Computed values

Ta(OMe)5 adsorbed on bare Cu(111), adsorbed as the whole molecule, 0.67 per square nanometre
functional: r2SCAN+rVV10
min. d(Ta–Cu), adsorbate Ta to surface Cu: 2.81 Å
min. d(O–Cu), adsorbate O to surface Cu: 2.10 Å
largest change in Ta–O bond distance upon adsorption: 0.094 Å
largest change in C–O bond distance upon adsorption: 0.021 Å